amorphous 4:2:3 indium-gallium-zinc oxide, In atom (bonded to 5 O; 3.58 Å from the defect) at interstitial H (charge +1; as a hydroxyl; nearest metals Zn at 2.4 Å, Zn at 2.5 Å, Zn at 2.6 Å, In at 2.8 Å and In at 3.6 Å)
functional: DFT-r2SCAN
remark: such values missed their lab check, which had only other elements; a learned potential made the glass; includes a lasting rearrangement of the glass; the sign means little, as η is near 1
quadrupole coupling C_Q of ¹¹⁵In: 140 MHz
field-gradient asymmetry η: 0.90

amorphous In-Ga-Zn oxide (In:Ga:Zn = 1:1:2), In atom (bonded to 5 O at 2.10 to 2.19 Å), defect-free, quenched sample 3
functional: DFT-r2SCAN
remark: such values missed their lab check, which had only other elements; a learned potential made the glass
quadrupole coupling C_Q of ¹¹⁵In: 180 MHz
field-gradient asymmetry η: 0.65

low-density a-InGaZnO4 model with ρ = 4.75 g·cm⁻³, In atom (bonded to 5 O; 3.47 Å from the defect) at an O vacancy holding one H (charge -1; as H on metal; the missing O was bonded to 3 In; nearest metals In at 2.0 Å, In at 2.6 Å, In at 2.9 Å, Zn at 3.1 Å and In at 3.6 Å)
functional: HSE06 on r2SCAN geometries
remark: such values missed their lab check, which had only other elements; a learned potential made the glass; metals trap two of the electrons, and in HSE06 such forms are almost never as stable as charge +1
quadrupole coupling C_Q of ¹¹⁵In: 259 MHz

amorphous 3:1:1 indium-gallium-zinc oxide, In atom (bonded to 5 O at 2.08 to 2.23 Å), defect-free, melt-quenched sample 4
functional: DFT-r2SCAN
remark: such values missed their lab check, which had only other elements; a learned potential made the glass
quadrupole coupling C_Q of ¹¹⁵In: 223 MHz
field-gradient asymmetry η: 0.72

amorphous In-Ga-Zn oxide (In:Ga:Zn = 3:1:2), In atom (bonded to 5 O and 1 H; to 6 O without the defect; 2.06 Å from the defect) at an O vacancy holding one H (charge +1; as H on metal; the missing O was bonded to 2 In, 1 Ga and 1 Zn; nearest metals Zn at 2.0 Å, In at 2.1 Å, Ga at 2.3 Å, In at 2.5 Å and Zn at 3.2 Å)
functional: HSE06 on r2SCAN geometries
remark: such values missed their lab check, which had only other elements; a learned potential made the glass
quadrupole coupling C_Q of ¹¹⁵In: 308 MHz

amorphous In-Ga-O with In:Ga = 3:1, In atom (bonded to 6 O; 2.78 Å from the defect) at an O vacancy holding two H (charge +2; as one H on metal and a hydroxyl; the missing O was bonded to 2 In and 2 Ga; nearest metals Ga at 2.0 Å, In at 2.2 Å, Ga at 2.2 Å, In at 2.7 Å and Ga at 3.4 Å)
functional: HSE06 on r2SCAN geometries
remark: such values missed their lab check, which had only other elements; a learned potential made the glass
quadrupole coupling C_Q of ¹¹⁵In: 252 MHz

amorphous 10:1:1 indium-gallium-zinc oxide, In atom (bonded to 6 O at 2.14 to 2.43 Å), defect-free, melt-quenched sample 2
functional: HSE06 on r2SCAN geometries
remark: such values missed their lab check, which had only other elements; a learned potential made the glass; the sign means little, as η is near 1
quadrupole coupling C_Q of ¹¹⁵In: 196 MHz

amorphous 3:2:1 indium-gallium-zinc oxide, In atom (bonded to 5 O; 3.32 Å from the defect) at interstitial H (charge +1; as a hydroxyl; nearest metals Ga at 2.4 Å, In at 2.6 Å, Zn at 2.6 Å, Ga at 2.8 Å and In at 3.1 Å)
functional: LAK on r2SCAN geometries
remark: such values missed their lab check, which had only other elements; a learned potential made the glass
quadrupole coupling C_Q of ¹¹⁵In: -200 MHz